Calculated properties

1. Li2Y2MgHfZr2N7 (R3m), spin-orbit: if heavy: the Boltzmann equation for a metal (on r2SCAN's electron-phonon coupling, with PBEsol's spin-orbit correction) phonon-limited electrical resistivity at 300 K (r2SCAN, including any spin-orbit correction) 52.07 micro-ohm cm, phonon-limited electrical resistivity at 300 K in the lowest-resistivity direction 34.86 micro-ohm cm, ρ_max/ρ_min over crystal directions 117.05, r2SCAN electron mean free path at 300 K, including any spin-orbit correction 6.5 nm, electron Drude lifetime τD at T = 300 K from r2SCAN, with spin–orbit correction if any 10.9 fs, 300 K resistivity of 8-nm-wide square nanowires from r2SCAN, corrected for spin-orbit interaction where applicable 53.2 micro-ohm cm
2. Cu₆BeSe₂ (P-4m2), spin-orbit: if heavy: phonons alone in r2SCAN, at 300 K phonon-limited electrical resistivity at 300 K (r2SCAN, including any spin-orbit correction) 26.71 micro-ohm cm, r2SCAN electron mean free path at 300 K, including any spin-orbit correction 16.7 nm
3. Ac₂MgIn (Fm-3m), spin-orbit: if heavy: the Boltzmann equation for a metal (on r2SCAN's electron-phonon coupling, with PBEsol's spin-orbit correction) phonon-limited electrical resistivity at 300 K (r2SCAN, including any spin-orbit correction) 93.09 micro-ohm cm, electrical resistivity due to phonon scattering at 300 K in the direction of highest conductivity (r²SCAN plus any spin-orbit coupling correction) 93.09 micro-ohm cm, maximum-to-minimum directional resistivity ratio from r2SCAN with any spin-orbit coupling correction 1.00, r2SCAN electron mean free path at 300 K, including any spin-orbit correction 5.4 nm, electron Drude lifetime τD at T = 300 K from r2SCAN, with spin–orbit correction if any 7.9 fs, 300 K resistivity of 8-nm-wide square nanowires from r2SCAN, corrected for spin-orbit interaction where applicable 137.9 micro-ohm cm
4. Sr₁₁O₈ (R-3m), spin-orbit: if heavy: phonons alone in r2SCAN, at 300 K phonon-limited electrical resistivity at 300 K (r2SCAN, including any spin-orbit correction) 74.60 micro-ohm cm, r2SCAN electron mean free path at 300 K, including any spin-orbit correction 8.9 nm
5. PdZn3 (I4/mmm), spin-orbit: if heavy: phonons alone in r2SCAN, at 300 K phonon-limited electrical resistivity at 300 K (r2SCAN, including any spin-orbit correction) 8.72 micro-ohm cm, r2SCAN electron mean free path at 300 K, including any spin-orbit correction 13.6 nm
6. RuB (P-6m2), spin-orbit: if heavy: phonons alone in r2SCAN, at 300 K phonon-limited electrical resistivity at 300 K (r2SCAN, including any spin-orbit correction) 6.58 micro-ohm cm, r2SCAN electron mean free path at 300 K, including any spin-orbit correction 16.7 nm
7. NiCo2Se4 (Fd-3m), spin-orbit: if heavy: phonons alone in r2SCAN, at 300 K phonon-limited electrical resistivity at 300 K (r2SCAN, including any spin-orbit correction) 45.85 micro-ohm cm, r2SCAN electron mean free path at 300 K, including any spin-orbit correction 7.8 nm
8. TiSiTe (P4/nmm), spin-orbit: if heavy: the Boltzmann equation for a metal (on r2SCAN's electron-phonon coupling, with PBEsol's spin-orbit correction) phonon-limited electrical resistivity at 300 K (r2SCAN, including any spin-orbit correction) 21.51 micro-ohm cm, phonon-limited electrical resistivity at 300 K in the lowest-resistivity direction 14.74 micro-ohm cm, ρ_max/ρ_min over crystal directions 17.80, r2SCAN electron mean free path at 300 K, including any spin-orbit correction 13.2 nm, electron Drude lifetime τD at T = 300 K from r2SCAN, with spin–orbit correction if any 26.2 fs, 300 K resistivity of 8-nm-wide square nanowires from r2SCAN, corrected for spin-orbit interaction where applicable 35.7 micro-ohm cm
9. Zr₃Al₃N (Fd-3m), spin-orbit: if heavy: phonons alone in r2SCAN, at 300 K phonon-limited electrical resistivity at 300 K (r2SCAN, including any spin-orbit correction) 74.14 micro-ohm cm, r2SCAN electron mean free path at 300 K, including any spin-orbit correction 3.9 nm
10. CaGe (Cmcm), spin-orbit: if heavy: phonons alone in r2SCAN, at 300 K phonon-limited electrical resistivity at 300 K (r2SCAN, including any spin-orbit correction) 35.96 micro-ohm cm, r2SCAN electron mean free path at 300 K, including any spin-orbit correction 9.4 nm
11. Lu₃NiC₄ (Immm), spin-orbit: if heavy: the Boltzmann equation for a metal (on r2SCAN's electron-phonon coupling, with PBEsol's spin-orbit correction) phonon-limited electrical resistivity at 300 K (r2SCAN, including any spin-orbit correction) 43.95 micro-ohm cm, phonon-limited electrical resistivity at 300 K in the lowest-resistivity direction 26.28 micro-ohm cm, ρ_max/ρ_min over crystal directions 3.98, r2SCAN electron mean free path at 300 K, including any spin-orbit correction 7.3 nm, electron Drude lifetime τD at T = 300 K from r2SCAN, with spin–orbit correction if any 15.0 fs, 300 K resistivity of 8-nm-wide square nanowires from r2SCAN, corrected for spin-orbit interaction where applicable 35.0 micro-ohm cm
12. NaSr2Ge2 (P4/mbm), spin-orbit: if heavy: phonons alone in r2SCAN, at 300 K phonon-limited electrical resistivity at 300 K (r2SCAN, including any spin-orbit correction) 36.39 micro-ohm cm, r2SCAN electron mean free path at 300 K, including any spin-orbit correction 9.5 nm
13. Li₂H (R-3m), spin-orbit: if heavy: phonons alone in r2SCAN, at 300 K phonon-limited electrical resistivity at 300 K (r2SCAN, including any spin-orbit correction) 11.57 micro-ohm cm, r2SCAN electron mean free path at 300 K, including any spin-orbit correction 16.8 nm
14. Sc₃Se₄ (Pm-3m), spin-orbit: if heavy: phonons alone in r2SCAN, at 300 K phonon-limited electrical resistivity at 300 K (r2SCAN, including any spin-orbit correction) 29.48 micro-ohm cm, r2SCAN electron mean free path at 300 K, including any spin-orbit correction 9.1 nm
15. ThRhPd₂ (P4/mmm), spin-orbit: if heavy: the Boltzmann equation for a metal (on r2SCAN's electron-phonon coupling, with PBEsol's spin-orbit correction) phonon-limited electrical resistivity at 300 K (r2SCAN, including any spin-orbit correction) 13.02 micro-ohm cm, electrical resistivity due to phonon scattering at 300 K in the direction of highest conductivity (r²SCAN plus any spin-orbit coupling correction) 11.61 micro-ohm cm, maximum-to-minimum directional resistivity ratio from r2SCAN with any spin-orbit coupling correction 1.19, r2SCAN electron mean free path at 300 K, including any spin-orbit correction 13.1 nm, Drude transport lifetime τtr at T = 300 K 17.6 fs, 300 K resistivity of 8-nm-wide square nanowires from r2SCAN, corrected for spin-orbit interaction where applicable 17.4 micro-ohm cm
16. TaGeSi (I4mm), spin-orbit: if heavy: the Boltzmann equation for a metal (on r2SCAN's electron-phonon coupling, with PBEsol's spin-orbit correction) phonon-limited electrical resistivity at 300 K (r2SCAN, including any spin-orbit correction) 10.15 micro-ohm cm, electrical resistivity due to phonon scattering at 300 K in the direction of highest conductivity (r²SCAN plus any spin-orbit coupling correction) 9.10 micro-ohm cm, maximum-to-minimum directional resistivity ratio from r2SCAN with any spin-orbit coupling correction 1.45, r2SCAN electron mean free path at 300 K, including any spin-orbit correction 14.1 nm, electron Drude lifetime τD at T = 300 K from r2SCAN, with spin–orbit correction if any 14.6 fs, 300 K resistivity of 8-nm-wide square nanowires from r2SCAN, corrected for spin-orbit interaction where applicable 27.0 micro-ohm cm
17. ScTi3N4 (Pm-3m), spin-orbit: if heavy: phonons alone in r2SCAN, at 300 K phonon-limited electrical resistivity at 300 K (r2SCAN, including any spin-orbit correction) 18.79 micro-ohm cm, r2SCAN electron mean free path at 300 K, including any spin-orbit correction 4.2 nm
18. Mg₄RhCu (P4/nbm), spin-orbit: if heavy: phonons alone in r2SCAN, at 300 K phonon-limited electrical resistivity at 300 K (r2SCAN, including any spin-orbit correction) 14.12 micro-ohm cm, r2SCAN electron mean free path at 300 K, including any spin-orbit correction 17.5 nm
19. Y₂N (R-3m), spin-orbit: if heavy: phonons alone in r2SCAN, at 300 K phonon-limited electrical resistivity at 300 K (r2SCAN, including any spin-orbit correction) 45.54 micro-ohm cm, r2SCAN electron mean free path at 300 K, including any spin-orbit correction 3.8 nm
20. Pt₇Te₂Se₆ (P-3m1), spin-orbit: if heavy: the Boltzmann equation for a metal (on r2SCAN's electron-phonon coupling, with PBEsol's spin-orbit correction) phonon-limited electrical resistivity at 300 K (r2SCAN, including any spin-orbit correction) 33.61 micro-ohm cm, phonon-limited electrical resistivity at 300 K in the lowest-resistivity direction 24.16 micro-ohm cm, ρ_max/ρ_min over crystal directions 6.40, r2SCAN electron mean free path at 300 K, including any spin-orbit correction 5.4 nm, electron Drude lifetime τD at T = 300 K from r2SCAN, with spin–orbit correction if any 10.2 fs, 300 K resistivity of 8-nm-wide square nanowires from r2SCAN, corrected for spin-orbit interaction where applicable 35.0 micro-ohm cm
21. Ni₂Cu₃Be₄Ga (P4/mmm), spin-orbit: if heavy: phonons alone in r2SCAN, at 300 K phonon-limited electrical resistivity at 300 K (r2SCAN, including any spin-orbit correction) 7.08 micro-ohm cm, r2SCAN electron mean free path at 300 K, including any spin-orbit correction 12.5 nm
22. Ni₃Ge (Pmmn), spin-orbit: if heavy: phonons alone in r2SCAN, at 300 K phonon-limited electrical resistivity at 300 K (r2SCAN, including any spin-orbit correction) 9.24 micro-ohm cm, r2SCAN electron mean free path at 300 K, including any spin-orbit correction 10.9 nm
23. Ta3C2N (R-3m), spin-orbit: if heavy: the Boltzmann equation for a metal (on r2SCAN's electron-phonon coupling, with PBEsol's spin-orbit correction) phonon-limited electrical resistivity at 300 K (r2SCAN, including any spin-orbit correction) 54.45 micro-ohm cm, electrical resistivity due to phonon scattering at 300 K in the direction of highest conductivity (r²SCAN plus any spin-orbit coupling correction) 45.36 micro-ohm cm, maximum-to-minimum directional resistivity ratio from r2SCAN with any spin-orbit coupling correction 1.33, r2SCAN electron mean free path at 300 K, including any spin-orbit correction 4.3 nm, Drude transport lifetime τtr at T = 300 K 9.3 fs, 300 K resistivity of 8-nm-wide square nanowires from r2SCAN, corrected for spin-orbit interaction where applicable 66.4 micro-ohm cm
24. TiV₂Mo₆ (P-31m), spin-orbit: if heavy: phonons alone in r2SCAN, at 300 K phonon-limited electrical resistivity at 300 K (r2SCAN, including any spin-orbit correction) 8.61 micro-ohm cm, r2SCAN electron mean free path at 300 K, including any spin-orbit correction 9.9 nm
25. ScCoB₂ (Cmcm), spin-orbit: if heavy: phonons alone in r2SCAN, at 300 K phonon-limited electrical resistivity at 300 K (r2SCAN, including any spin-orbit correction) 18.00 micro-ohm cm, r2SCAN electron mean free path at 300 K, including any spin-orbit correction 6.9 nm
26. Sc₂HfB₆ (P6/mmm), spin-orbit: if heavy: the Boltzmann equation for a metal (on r2SCAN's electron-phonon coupling, with PBEsol's spin-orbit correction) phonon-limited electrical resistivity at 300 K (r2SCAN, including any spin-orbit correction) 9.86 micro-ohm cm, phonon-limited electrical resistivity at 300 K in the lowest-resistivity direction 9.57 micro-ohm cm, ρ_max/ρ_min over crystal directions 1.10, r2SCAN electron mean free path at 300 K, including any spin-orbit correction 14.5 nm, electron Drude lifetime τD at T = 300 K from r2SCAN, with spin–orbit correction if any 19.8 fs, 300 K resistivity of 8-nm-wide square nanowires from r2SCAN, corrected for spin-orbit interaction where applicable 22.7 micro-ohm cm
27. TaReSi4 (P4/mmm), spin-orbit: if heavy: the Boltzmann equation for a metal (on r2SCAN's electron-phonon coupling, with PBEsol's spin-orbit correction) phonon-limited electrical resistivity at 300 K (r2SCAN, including any spin-orbit correction) 24.18 micro-ohm cm, electrical resistivity due to phonon scattering at 300 K in the direction of highest conductivity (r²SCAN plus any spin-orbit coupling correction) 17.16 micro-ohm cm, maximum-to-minimum directional resistivity ratio from r2SCAN with any spin-orbit coupling correction 1.77, r2SCAN electron mean free path at 300 K, including any spin-orbit correction 9.4 nm, Drude transport lifetime τtr at T = 300 K 14.1 fs, 300 K resistivity of 8-nm-wide square nanowires from r2SCAN, corrected for spin-orbit interaction where applicable 23.1 micro-ohm cm
28. Sc₃SnN (Pm-3m), spin-orbit: if heavy: the Boltzmann equation for a metal (on r2SCAN's electron-phonon coupling, with PBEsol's spin-orbit correction) phonon-limited electrical resistivity at 300 K (r2SCAN, including any spin-orbit correction) 31.45 micro-ohm cm, electrical resistivity due to phonon scattering at 300 K in the direction of highest conductivity (r²SCAN plus any spin-orbit coupling correction) 31.45 micro-ohm cm, maximum-to-minimum directional resistivity ratio from r2SCAN with any spin-orbit coupling correction 1.00, r2SCAN electron mean free path at 300 K, including any spin-orbit correction 4.7 nm, Drude transport lifetime τtr at T = 300 K 11.1 fs, 300 K resistivity of 8-nm-wide square nanowires from r2SCAN, corrected for spin-orbit interaction where applicable 52.1 micro-ohm cm
29. Ni2BeGa (P4/mmm), spin-orbit: if heavy: phonons alone in r2SCAN, at 300 K phonon-limited electrical resistivity at 300 K (r2SCAN, including any spin-orbit correction) 7.22 micro-ohm cm, r2SCAN electron mean free path at 300 K, including any spin-orbit correction 15.2 nm
30. Mg₅Pd₅Sb (P3m1), spin-orbit: if heavy: the Boltzmann equation for a metal (on r2SCAN's electron-phonon coupling, with PBEsol's spin-orbit correction) phonon-limited electrical resistivity at 300 K (r2SCAN, including any spin-orbit correction) 10.19 micro-ohm cm, electrical resistivity due to phonon scattering at 300 K in the direction of highest conductivity (r²SCAN plus any spin-orbit coupling correction) 9.30 micro-ohm cm, maximum-to-minimum directional resistivity ratio from r2SCAN with any spin-orbit coupling correction 1.36, r2SCAN electron mean free path at 300 K, including any spin-orbit correction 19.7 nm, Drude transport lifetime τtr at T = 300 K 21.8 fs, 300 K resistivity of 8-nm-wide square nanowires from r2SCAN, corrected for spin-orbit interaction where applicable 23.8 micro-ohm cm
31. MgAg₃ (R-3m), spin-orbit: if heavy: phonons alone in r2SCAN, at 300 K phonon-limited electrical resistivity at 300 K (r2SCAN, including any spin-orbit correction) 3.81 micro-ohm cm, r2SCAN electron mean free path at 300 K, including any spin-orbit correction 27.8 nm
32. SrCaN (R3m), spin-orbit: if heavy: phonons alone in r2SCAN, at 300 K phonon-limited electrical resistivity at 300 K (r2SCAN, including any spin-orbit correction) 9.70 micro-ohm cm, r2SCAN electron mean free path at 300 K, including any spin-orbit correction 36.6 nm